formula	space group	system	experimental value	functional	result
Nb<sub>2</sub>Ni<sub>3</sub>RhAl<sub>6</sub>	I4mm	at 10 GPa	-	HSE06	volume 12.9 Å^3/atom
CuGaSe2	I-42d	on the lattice of CuInSe2	unstrained CuGaSe2 (chalcopyrite, I-42d): band gap = 1.68 eV	PBE0	calculated band gap 1.61 eV
NiZn<sub>4</sub>Cu<sub>2</sub>	I4/mmm	-	-	HSE06	E<sub>form</sub> -0.10 eV atom⁻¹
MgIr<sub>2</sub>Sn<sub>2</sub>	P-3m1	-	-	vdW-DF2	volume 21.4 Å^3/atom
Au2Ag2In3Sn5	Fmm2	-	-	HISS	density of states within about 0.4 eV of the Fermi energy 0.312 states/eV per atom; E<sub>mix</sub> (ref. AuAgIn<sub>4</sub> and AuAgSn<sub>4</sub>, both P4/mmm) -9.787 meV/atom
Zr<sub>2</sub>HfN	Immm	-	-	r2SCAN	E<sub>form</sub> -1.02 eV atom⁻¹
Ge<sub>9</sub>Si	I-4	-	-	MACE-MPA-0 (machine-learned potential)	B<sub>0</sub> 75 GPa
Cd<sub>2</sub>HgZnTe<sub>3</sub>S	Pmm2	-	-	PBEsol	volume 29.9 Å^3/atom